Compound	Case	Method	Remark	¹⁷O quadrupole coupling constant (C_Q) [MHz]	Quadrupole asymmetry parameter η
low-density amorphous InGaZnO4 (5.53 g/cm³)	O atom (bonded to 1 In, 1 Ga and 1 Zn at 1.84 to 2.04 Å), defect-free, quenched sample 8	r2SCAN	such values missed their lab check; a learned potential made the glass	5.52	0.54